Calculated properties

rev-vdW-DF2//r2SCAN+rVV10 predicts that the reaction O-H* + HfCp(NMe2)3 → O-Hf(NMe2)3* + CpH (HfCp(NMe2)3 = (cyclopentadienyl)tris(dimethylamido)hafnium) on hydroxylated monoclinic HfO₂(-111) slab with a terminal OH density of 2.3 nm⁻² and a bridging OH density of 2.3 nm⁻² (1.31 nm² periodic slab model) (remark: r2SCAN+rVV10 missed its lab check on barriers; a lower path may exist) has an activation barrier from the adsorbed state of 1.02 eV and a transition-state energy referenced to the reactants at infinite separation of -0.04 eV.